Computed values

TASK run on interstitial H near the interface of HfO2 on Ga-terminated GaAs(001), 0.1 Å into the GaAs from interface 2, the lower cation-terminated (001) face of GaAs against HfO2, bonded to 1 O at charge +1, bonded to 1 Ga + 1 Hf at charge -1 (remark: one site in one model; shallow levels aren't counted) finished: stable charge with the Fermi level at the VBM of GaAs = 1 e, stable charge with the Fermi level at the CBM of GaAs = -1 e
HSE06 hybrid DFT run on Ga vacancy near the Al2O3/Ga-terminated GaAs(001) interface, 0.1 Å into the GaAs from interface 1, the upper cation-terminated (001) face of GaAs against Al2O3, at a site bonded to 2 As + 3 O (remark: one site in one model; shallow levels aren't counted; includes a wider rearrangement of the stack; the defect moves or rebonds away from this site) finished: stable charge with the Fermi level at the VBM of GaAs = 1 e, stable charge with the Fermi level at the CBM of GaAs = -3 e